Q: What does vdW-DF-cx give for 1T-HfSe2 (space group P-3m1)?
A: The V/N is 24.3 Å³/atom.